Calculated properties

Formula  System  Theory  Remark  QCC C_Q for In-115 [MHz]
amorphous indium zinc oxide with an atomic In:Zn ratio of 1:3  In atom (bonded to 6 O; 2.72 Å from the defect) at interstitial H (charge -1; as a hydroxyl; nearest metals Zn at 2.6 Å, In at 2.7 Å, In at 2.8 Å, Zn at 2.9 Å and Zn at 2.9 Å)  LAK on r²SCAN geometries  such values missed their lab check, which had only other elements; a learned potential made the glass; it may ionize in a larger cell; metals trap two of the electrons, and in HSE06 such forms are almost never as stable as charge +1  304